DFT results

## NH2-functionalized α-cristobalite SiO2(101) (4.9 groups nm⁻²), butanethiol adsorbed, 1.63 nm² supercell
HSE06-D3(BJ)//r²SCAN+rVV10 results
remark: not checked against measurements; the slab has a lower form; the surface is metastable, as it has a lower form
molecular adsorption energy (negative if bound): -0.72 eV

## bare (110) face of tungsten, tetrakis(ethylmethylamido)hafnium adsorbed on a full inhibitor layer of trimethoxy(propyl)silane (bound by Si(nPr)(OMe)3 → SiC5H13O2* + CH2O* + ½ H2; 2.0 per nm²), less one molecule per cell,, 1.48 nm² supercell
rev-vdW-DF2//r²SCAN+rVV10 results
remark: not checked against measurements; the reference layer relaxed to a lower form
molecular adsorption energy (negative if bound): -1.17 eV

## amorphous Si3N4 surface with 4.3 NH2 nm⁻² and 4.3 NH nm⁻², tetrakis(dimethylamido)hafnium adsorbed on a full inhibitor layer of hexafluoroacetylacetone (enol) (bound by Hhfac + NH2* → C5HO2F6* + NH3; 1.7 per nm²), 1.16 nm² supercell
r²SCAN+rVV10 results
remark: not checked against measurements; one patch of a glass that a learned potential made; the slab has a lower form
molecular adsorption energy (negative if bound): -0.76 eV

## bare (0001) face of ruthenium, RuO4 adsorbed on a full inhibitor layer of methanesulfonic acid (bound by MeSO3H → CH3SO3* + ½ H2; 5.7 per nm²), less one molecule per cell,, 1.57 nm² supercell
rev-vdW-DF2//r²SCAN+rVV10 results
remark: not checked against measurements; its electronic state is in doubt
molecular adsorption energy (negative if bound): -2.72 eV